CoNi<sub>4</sub>Pd [Cmmm], +1.5% isotropic strain within the (001) plane
functional: HISS
remark: doubtful: the cell isn't fully relaxed
calculated band gap: 0.00 eV